lanthanum oxide bromide (No. 129) by BEEF-vdW => formation energy from the elements -3.04 eV/atom